Computed values

CoFe (space group Cmmm, orthorhombic), (010) face, 10.0 Å thick layer; DFT-PBEsol; workfunction 5.03 eV
HfZrTiN3 (space group Imm2, orthorhombic), (010) face, 8.9 Å thick layer; DFT-PBEsol; workfunction 2.40 eV
AuCd, (11-20) slab, ~8 Å thick, outermost Cd replaced by Tl; PBE+D4; workfunction 4.06 eV
SrRu2As2 (space group I4/mmm, tetragonal), (100) face, 8.3 Å thick layer; DFT-PBE; workfunction 3.97 eV
NaBi (space group P4/mmm), (110) surface, 7.2 Å film; DFT-PBEsol; workfunction 3.78 eV
Ru2CuAl (space group Pmn21, orthorhombic), (100) face, 6.5 Å thick layer; DFT-PBEsol; workfunction 4.90 eV
HfNb3S8 (space group P-3m1), sheet, 2 layers; PBE+D3(BJ); workfunction 5.40 eV
PdPtTe2 (space group P21/m, monoclinic), (010) face, 8.0 Å thick layer; DFT-PBE; workfunction 4.58 eV
ordered MoAs0.5P0.5 (space group Pmc21, orthorhombic), (010) face, 19.2 Å thick layer; PBE+rVV10L; workfunction 3.64 eV
NiSO (space group R3m, rhombohedral), 2D form, thickness of 2 layers; rSCAN (remark: doubtful); workfunction 5.62 eV
ordered W0.5Mo0.5Si2 (space group C2/m, monoclinic), (100) face, 15.6 Å thick layer; DFT (LDA); workfunction 4.63 eV
tetragonal WSi2 (space group I4/mmm), (110) surface, 9.1 Å film; DFT-PBEsol; workfunction 4.42 eV [measured: WSi2 (I4/mmm): work function 4.62 eV]
NiZnInSb (space group P3m1, trigonal), (11-20) face, 4.2 Å thick layer; DFT-PBE; workfunction 4.33 eV
TiSi2, (001) slab, thickness t ≈ 9 Å; SCAN; workfunction 3.71 eV
ZrTaCN (space group R3m), (11-20) surface, 6.4 Å film; DFT-PBE; workfunction 3.48 eV
CoAs2 (space group P21/c, monoclinic), (001) face, 5.3 Å thick layer; DFT-PBEsol; workfunction 4.63 eV
Sr2N (space group R-3m, rhombohedral), (11-20) face, 3.8 Å thick layer; DFT-PBEsol; workfunction 1.88 eV
orthorhombic MnP (space group Pnma, orthorhombic), (001) face, 11.7 Å thick layer; DFT-PBEsol; workfunction 4.99 eV
GaAlInN3 (space group P3m1, trigonal), (11-20) face, 9.1 Å thick layer; DFT (LDA); workfunction 5.05 eV
FeSi-type RuSi (space group P213, cubic), (001) face, 9.4 Å thick layer; DFT-PBEsol; workfunction 4.69 eV
Sr2FeO3Cl (space group P4/nmm, tetragonal), (100) face, 9.7 Å thick layer; DFT-PBEsol (remark: not the ground state); workfunction 3.30 eV
TiTaSi4 (space group Amm2, orthorhombic), (010) face, 5.3 Å thick layer; DFT-r2SCAN; workfunction 4.68 eV
Hf2P2S (space group P-3m1, trigonal), (10-11) face, 12.4 Å thick layer; DFT-PBE; workfunction 4.84 eV
BiSb (space group P21/m, monoclinic), (010) face, 9.0 Å thick layer; rVV10; workfunction 4.28 eV
LiRuGa2, (110) slab, ~11 Å thick, outermost Ga replaced by Ge; DFT-PBEsol; workfunction 4.33 eV
orthorhombic PtSi, (010) face, 5.4 Å thick layer; DFT-PBE; workfunction 4.79 eV [measured: PtSi (Pnma): work function 4.97 eV]
ZrSiS (space group P4/nmm, tetragonal), (100) face, 3.5 Å thick layer; DFT-PBEsol; workfunction 4.69 eV
cubic Na3Bi, (110) face, 16.1 Å thick layer; DFT-PBEsol; workfunction 3.33 eV
Pd4Co2Si3 (space group Amm2), (010) surface, 10.3 Å film; DFT-PBEsol; workfunction 4.88 eV
TiMoN (space group I41md, tetragonal), (110) face, 7.4 Å thick layer; DFT-r2SCAN; workfunction 3.45 eV
ordered FeNiAs0.5P0.5 (space group R-3m, rhombohedral), (11-20) face, 3.7 Å thick layer; DFT-PBEsol; workfunction 4.63 eV
ordered NiGe0.5Si0.5 (space group P21/m, monoclinic), (001) face, 5.7 Å thick layer; DFT-PBE; workfunction 4.15 eV